First-principles data

With PET-MAD-S 1.6 (machine-learned potential), we obtain for Zn3SSeTe in Imm2 (under uniaxial strain of -1.5% in the [010] direction) a V/N of 23.3 A^3/atom.

Calculations on Pd2Co7 in P-62m with r2SCAN meta-GGA yield a V/N of 11.9 A^3/atom.

Calculations on LuSiO in R-3m with LAK yield a V/N of 16.6 A^3/atom.

Calculations on AlCu2Ag2 in Imm2 with r2SCAN meta-GGA yield a V/N of 14.4 A^3/atom.